DFT results

InPrPt [No. 189] / r2SCAN meta-GGA / incompressibility 99 GPa
C<sub>2</sub>GaTi<sub>4</sub> [No. 63] / r2SCAN meta-GGA / incompressibility 179 GPa
F<sub>5</sub>InMg [No. 15] / r2SCAN meta-GGA / incompressibility 94 GPa
CuAl2-type dichromium boride / r2SCAN meta-GGA / incompressibility 314 GPa
ScTi2W [P4/mmm], no spin / r2SCAN meta-GGA / incompressibility 111 GPa
Na<sub>4</sub>SnO<sub>4</sub> (sodium orthostannate) [No. 2] / r²SCAN+rVV10 / incompressibility 56 GPa
Li<sub>2</sub>O<sub>6</sub>WZr [No. 146] / GGA-PBEsol / incompressibility 116 GPa
Tl<sub>3</sub>TaSe<sub>4</sub> (thallium tantalum selenide) [No. 217] / r²SCAN+rVV10 / incompressibility 26 GPa